First-principles data

According to GGA-PBEsol, Mg2CuAlS4 (I-42m) (on the lattice of Mg2CuAlSe4) has a Voigt–Reuss–Hill shear modulus of 21.89 GPa, a Young's modulus E in the Hill approximation of 53.47 GPa, an elastic stiffness constant C11 of 52.74 GPa, an elastic stiffness constant C12 of 20.13 GPa and an elastic stiffness constant C13 of 20.69 GPa.
At the SevenNet-0 (machine-learned potential) level, trigonal Pb2Zr3HfAs2 (P3m1, No. 156) (lattice fixed to that of HfZr3Sb2As2) shows a Voigt–Reuss–Hill shear modulus of 27.14 GPa, a Young's modulus E in the Hill approximation of 75.44 GPa, an elastic stiffness constant C11 of 126.1 GPa, an elastic stiffness constant C12 of 102.0 GPa, an elastic stiffness constant C13 of 106.4 GPa and an elastic stiffness constant C33 of 158.4 GPa.
At the MACE-MPA-0 (machine-learned potential) level, Hg8SeTe7 (Pmm2) shows a Voigt–Reuss–Hill shear modulus of 14.28 GPa, a Young's modulus E in the Hill approximation of 38.02 GPa, a Poisson's ratio (Hill) of 0.331, a polycrystalline longitudinal sound velocity of 2.771 km/s, a polycrystalline shear wave velocity of 1.393 km/s and an elastic Debye temperature θD of 140.4 K.
According to PET-OMat-S (machine-learned potential), tetragonal Al4Ru5W (P4/mmm, No. 123) has a Voigt–Reuss–Hill shear modulus of 94.25 GPa, a Young's modulus E in the Hill approximation of 245.5 GPa, an elastic stiffness constant C11 of 288.7 GPa, an elastic stiffness constant C12 of 142.5 GPa, an elastic stiffness constant C13 of 176.5 GPa and an elastic stiffness constant C33 of 302.1 GPa.
At the PET-OMat-S (machine-learned potential) level, IrAgZnGa (F-43m) (on the lattice of IrRhZnGa) shows a Voigt–Reuss–Hill shear modulus of 42.07 GPa, a Young's modulus E in the Hill approximation of 118.5 GPa, an elastic stiffness constant C11 of 229.2 GPa, an elastic stiffness constant C12 of 210.0 GPa, an elastic stiffness constant C44 of 99.01 GPa and a Poisson's ratio (Hill) of 0.409.
At the SevenNet-l3i5 (machine-learned potential) level, orthorhombic Cu2NiTa (Pmmn, No. 59) shows a Voigt–Reuss–Hill shear modulus of 45.50 GPa, a Young's modulus E in the Hill approximation of 125.4 GPa, a Poisson's ratio (Hill) of 0.378, a polycrystalline longitudinal sound velocity of 4.454 km/s, a polycrystalline shear wave velocity of 1.971 km/s and an elastic Debye temperature θD of 281.7 K.
At the MACE-MPA-0 (machine-learned potential) level, hexagonal Al6MnGe2 (P-62m, No. 189) (lattice fixed to that of MnAl6Si2) shows a Voigt–Reuss–Hill shear modulus of 31.34 GPa, a Young's modulus E in the Hill approximation of 86.28 GPa, an elastic stiffness constant C11 of 161.5 GPa, an elastic stiffness constant C12 of 94.50 GPa, an elastic stiffness constant C13 of 103.0 GPa and an elastic stiffness constant C33 of 128.5 GPa.
At the PET-OMat-S+D3(BJ) (machine-learned potential) level, trigonal MoAl2O6 (P-31m, No. 162) shows a Voigt–Reuss–Hill shear modulus of 164.6 GPa, a Young's modulus E in the Hill approximation of 400.7 GPa, an elastic stiffness constant C11 of 434.3 GPa, an elastic stiffness constant C12 of 135.3 GPa, an elastic stiffness constant C13 of 147.8 GPa and an elastic stiffness constant C33 of 395.4 GPa.
According to rigid-ion Morse (force field), tetragonal zinc tin trioxide (P4/mbm, No. 127) has a Voigt–Reuss–Hill shear modulus of 59.22 GPa, a Young's modulus E in the Hill approximation of 157.5 GPa, an elastic stiffness constant C11 of 228.0 GPa, an elastic stiffness constant C12 of 130.0 GPa, an elastic stiffness constant C13 of 75.37 GPa and an elastic stiffness constant C33 of 380.2 GPa.
At the r²SCAN level, cubic La2CaO4 (Fd-3m, No. 227) shows a Voigt–Reuss–Hill shear modulus of 36.62 GPa, a Young's modulus E in the Hill approximation of 97.53 GPa, an elastic stiffness constant C11 of 137.6 GPa, an elastic stiffness constant C12 of 76.10 GPa and an elastic stiffness constant C44 of 41.15 GPa.
According to PET-MAD-S 1.6+D3(BJ) (machine-learned potential), Cd2Mg5S4Se3 (R3m) has a Voigt–Reuss–Hill shear modulus of 17.19 GPa, a Young's modulus E in the Hill approximation of 46.70 GPa, an elastic stiffness constant C11 of 79.24 GPa, an elastic stiffness constant C12 of 46.11 GPa, an elastic stiffness constant C13 of 39.25 GPa and an elastic stiffness constant C33 of 86.63 GPa.
According to SevenNet-l3i5 (machine-learned potential), hexagonal MgNiCe (P-62m, No. 189) has a Voigt–Reuss–Hill shear modulus of 17.39 GPa, a Young's modulus E in the Hill approximation of 47.73 GPa, an elastic stiffness constant C11 of 78.88 GPa, an elastic stiffness constant C12 of 47.44 GPa, an elastic stiffness constant C13 of 58.49 GPa and an elastic stiffness constant C33 of 77.28 GPa.